SrCa$_6$Sn$_3$N$_2$ (Cmmm) | r2SCAN | resistivity times mean free path along worst axis 469 ×10⁻¹⁶ Ω m²
YScRuPt (P4mm) | r2SCAN | resistivity times mean free path along worst axis 28.9 ×10⁻¹⁶ Ω m²
BaLaPdSe$_3$ (Cmcm) | r2SCAN+rVV10 | resistivity times mean free path along worst axis 69.1 ×10⁻¹⁶ Ω m²
InCr2V2Te8 (Imm2) | r2SCAN+rVV10 | resistivity times mean free path along worst axis 479 ×10⁻¹⁶ Ω m² | spin polarisation of current 10 %
Ru$_2$MnGe (P4/mmm) | r2SCAN | resistivity times mean free path along worst axis 18.7 ×10⁻¹⁶ Ω m² | spin polarisation of current 58 %
Ba2MgGa3 (Imm2) | r2SCAN | resistivity times mean free path along worst axis 87.1 ×10⁻¹⁶ Ω m² | spin polarisation of current 25 %
MgZn$_2$Ga$_7$ (Cmmm) | r2SCAN | resistivity times mean free path along worst axis 18.2 ×10⁻¹⁶ Ω m²
Pd$_3$Pt$_3$Cu$_2$ (Pmmm) | r2SCAN | resistivity times mean free path along worst axis 7.15 ×10⁻¹⁶ Ω m²
CuAu$_5$ (C2/m) | r2SCAN | resistivity times mean free path along worst axis 10.1 ×10⁻¹⁶ Ω m²
LaRhZn3 (P21/m) | r2SCAN | resistivity times mean free path along worst axis 24.3 ×10⁻¹⁶ Ω m²
Pd$_3$Cu$_2$Au$_3$ (Pmmm) | r2SCAN | resistivity times mean free path along worst axis 11.4 ×10⁻¹⁶ Ω m²
Sc$_2$Mg$_2$Ag$_3$ (R-3m) | r2SCAN | resistivity times mean free path along worst axis 23.0 ×10⁻¹⁶ Ω m²